ThW2O8 [C2/c] / r2SCAN meta-GGA / net magnetic moment: 0.00 μB per atom
ordered Ta0.5Nb1.5InC [P3m1] / r2SCAN meta-GGA / net magnetic moment: 0.00 μB per atom
BiPd2O4 [P-1] / r2SCAN meta-GGA / net magnetic moment: 0.00 μB per atom
chalcopyrite-type CuPN2 / rev-vdW-DF2 / net magnetic moment: 0.00 μB per atom
Rh2HfSi [Cmcm] / r2SCAN meta-GGA / net magnetic moment: 0.00 μB per atom
Nb2C [Pbcn] / r2SCAN meta-GGA / net magnetic moment: 0.00 μB per atom
tetragonal BaWO4 / r2SCAN meta-GGA / net magnetic moment: 0.00 μB per atom
chalcopyrite BeSiAs2 [I-42d] / HSE06+D3 / net magnetic moment: 0.00 μB per atom